DFT results

crystal & symmetry & functional & conduction-band effective mass [m_e] \\
\hline
AlGa$_{3}$SbP$_{3}$ & No. 160 & PBEsol & 0.13 \\